DFT results

At the DFT (r2SCAN) level, palladium germanide (Pd3Ge) in P63/mmc, no. 194 shows a calculated density of 11.01 g/cm^3, an avg. NN distance rNN of 2.707 Å, a length of lattice vector a of 5.571 Å, a lattice constant c of 4.397 Å and a ⟨d⟩ from the Pd site to its 12 NNs of 2.757 Å.